DFT results

When Zn on a lattice site neighboring interstitial O (Zn_Si–O_i) in diamond cubic Si (most stable geometry for each charge state) is calculated with DFT-HSE06 (remark: the pair may not be bound; a charge isn't stable at this strain), the thermodynamic transition level ε(-1/-2) relative to the valence band maximum at a hydrostatic volumetric strain of -1.5% is 0.968 eV, the thermodynamic transition level -1/-2 above the valence band edge for -2% biaxial strain on (001), in the most stable defect orientation is 0.969 eV, the thermodynamic transition level -1/-2 above the valence band edge for +2% biaxial strain on (001), in the most stable defect orientation is 0.857 eV and the thermodynamic transition level (-1/-2) relative to the valence band maximum, uniaxial stress along [110] giving -1% strain, energetically preferred orientation is 0.899 eV.

When interstitial Fe (Fe_i) in 4H-SiC (most stable geometry for each charge state) is calculated with DFT-HSE06 (remark: not checked against measurements), the thermodynamic transition level ε(+1/0) relative to the valence band maximum at a hydrostatic volumetric strain of -1.5% is 1.968 eV, the thermodynamic transition level ε(+1/0) relative to the valence band maximum at a hydrostatic volumetric strain of +1.5% is 1.950 eV, the defect level E(+1/0) − E_v, (001) biaxial strain of -2% is 1.869 eV, the defect level E(+1/0) − E_v, (001) biaxial strain of +2% is 1.849 eV, the CTL (+1/0) referenced to the valence band edge at -1% strain, uniaxial loading along [100] is 1.889 eV and the CTL (+1/0) referenced to the valence band edge at +1% strain, uniaxial loading along [100] is 1.919 eV.